DFT results

[r2SCAN+rVV10] K3Y2CrSe6 (C2/m): Se 4p-band center vs. VBM (occupied states) = -1.82 eV
[r2SCAN+U+rVV10 shifted to the HSE06 gap] NaFe2I2Br6 (P-1): index of refraction at 48° to the b-axis for a wavelength of 589 nm = 2.05, RI at 589 nm (16° from the c axis) = 2.42, principal refractive index at 589 nm (22° from a) = 2.75